HSE06-D3(BJ)//r2SCAN+rVV10 with a ωB97M-V cluster correction predicts that the etch step (*O)3SiF + PF5(g) → (*O)2SiF2 + *OPF4 (PF5 breaking the Si-O back bond) on a-SiO2 surface with OH coverage of 4.1 nm⁻² (site: Si, initial bonds: F 1.58 Å, O 1.60 Å, O 1.61 Å, O 1.63 Å, bond broken: 1.60 Å, cell area: 1.45 nm²) (remark: r2SCAN+rVV10 missed its lab check on barriers; one patch of a glass that a learned potential made; one site of one small amorphous model; the reference surface relaxed to a lower form; the surface is metastable, as it has a lower form) has an activation barrier (from the adsorbed state) of 1.29 eV, a transition-state energy (relative to the separated reactants) of 0.84 eV, a reverse barrier of 0.74 eV and an overall barrier (largest rise from any state to a later one) of 1.29 eV.